Computed values

With PBEsol ΔSCF on r²SCAN+rVV10 geometries, we obtain for a C atom (in CH4Al; bonded to 3 H and Al) of reacted AlHMe2 (split into CH4AlCl (with Cl from the slab, on Cl) and CH3 (on Si)) on 2×1-reconstructed Si(100) slab with both atoms of every dimer singly Cl-terminated (adsorbed at a surface density of 0.85 × 10¹⁴ per cm²) (remark: its lab check passed, but had no case like this; other products may be lower) a core-level C 1s binding energy (from the vacuum level of the adsorbate-free surface, calibrated to one measured line) of 288.48 eV.

Calculations on H⁺ release from [V(NH3)(H2O)5]³⁺ to form [V(NH3)(OH)(H2O)4]²⁺ in aqueous solution with ωB97M-V/SMD//B3LYP-D4 with no outer waters and a literature proton hydration energy (remark: this method missed its lab check; the method's mean absolute error on like measurements is 4.1 log units) yield a pKa at 25 °C of -7.2 and a standard Gibbs energy of reaction at 25 °C of -41.2 kJ/mol.

With r2SCAN, we obtain for Pd on Ti's site in rutile TiO2 (P42/mnm) (charge 0, atom: O with 2 Ti at 1.94 to 1.97 Å and 1 Pd at 1.99 Å, 2.0 Å from the defect) a Bader charge of O (ground state) of -1.03 e and a change in the Bader charge of O (from the perfect crystal) of 0.14 e.

Calculations on substitutional chlorine in C (Fd-3m) (total magnetic moment 1 μB for q = +2 and 2 μB for q = +1) with DD-r²SCAN (remark: the spin is unsure; such values missed their lab check) yield an emission width at 0 K (hole capture at charge +1) of 0.36 eV.